| Compound | Case | Method | Remark | Result |
|---|---|---|---|---|
| a-SiO2 with a surface OH coverage of 4.1 per nm² | trichloro(cyclopentadienyl)hafnium adsorbed on a full inhibitor layer of (dimethylamino)trimethylsilane (bound by SiMe3(NMe2) + H* → SiC3H9* + C2H7N; 2.8 per nm²), cell footprint 1.45 nm² | optB88-vdW//r2SCAN+rVV10 | not checked against measurements; one patch of a glass that a learned potential made; the slab has a lower form | adsorption energy for molecular (undissociated) adsorption, negative if favourable -0.76 eV |
| Ga–Ga pair (neutral atoms, isolated) | head-on approach along the lowest potential curve found, at the stated c.m. energy | scalar-relativistic CCSD(T) | not checked against measurements | minimum interatomic separation R_min in a collision at 1 eV 1.854 Å; minimum interatomic separation R_min in a collision at 3 eV 1.722 Å; minimum interatomic separation R_min in a collision at 10 eV 1.501 Å; minimum interatomic separation R_min in a collision at 30 eV 1.260 Å; minimum interatomic separation R_min in a collision at 100 eV 1.004 Å; minimum interatomic separation R_min in a collision at 300 eV 0.795 Å |
| hydrogenated amorphous silicon carbonitride (SiCN:H) with 21% H (modelled as Si46N32C26H28) | one Ne atom | r2SCAN+rVV10 | not checked against measurements; the glass is a bond-switching model; in some cells the top is approximate, as no saddle converged | overall permeation barrier along the optimal minimum-energy path (MEP) through the glass, referenced to the isolated gas species (5-cell median) 1.00 eV; permeation activation energy EP including zero-point energy (highest point of the easiest path across the glass, gas-phase reference, 5-cell median) 1.03 eV |
| the reaction CH3C(CH2)CH3* → CH3C(CH2)CH2* + H* on Ru(0001) | - | r2SCAN+rVV10//rev-vdW-DF2 | the same calculation in rev-vdW-DF2 missed its lab check | activation barrier relative to the adsorbed reactant 0.57 eV; transition-state energy referenced to the vapour-phase reactant -1.23 eV |
| electron ionization of gaseous Co(CO)(NO)(PH3) with neutral loss of Co(CO)(PH3) to leave NO⁺ and 2 free electrons | - | PBE0-D3(BJ)//ωB97X-D3(BJ) | not checked against measurements; the double hybrid and the other functionals disagree | minimum energy thermochemically required for the reaction at 0 K 11.51 eV |
| a-InGaZnO4 at a low density of 5.53 g/cm³ | Zn atom (neighbours O at 1.88, 2.01, 2.02 and 2.06 Å; nearest metal Ga at 2.81 Å), undefected host, quenched structure no. 4 | HSE06 ΔSCF on r2SCAN geometries | not checked against measurements; a learned potential made the glass | ΔBE(Zn 2p) relative to the Zn mean in the defect-free film -0.02 eV |
| ion-pair production in the gas phase (e + CH3CCl3 → CH3CCl2⁺ + Cl⁻ + e) | parent molecule: 1,1,1-trichloroethane | ωB97M-V//ωB97X-D3(BJ) | not checked against measurements | minimum energy thermochemically required for the reaction at 0 K 7.13 eV |
| GaAs (F-43m) with Ge on 1.56% of the Ga sites (3.4×10²⁰ cm⁻³) | periodic array of neutral dopants, at the undoped r2SCAN lattice, no spin-orbit coupling | TASK on r2SCAN geometries | not checked against measurements | VBM shift upon doping, with host-core alignment -0.017 eV; Bloch character retained by the valence band edge 100 %; Ge-projected weight of the valence-band edge 0.2 % |